Simulation summary

r2SCAN run on Cs2VI3F [#71], [010] axis strained uniaxially by +2% finished: max. atomic spin moment m_s = 2.454 μB, energy difference ΔE with respect to the unstrained lattice = 1.667 meV/atom, applied uniaxial stress (σ > 0 for tension) = 0.702 GPa
PBEsol+U run on GdVO4 [#125], [110] axis strained uniaxially by -1% finished: max. atomic spin moment m_s = 6.848 μB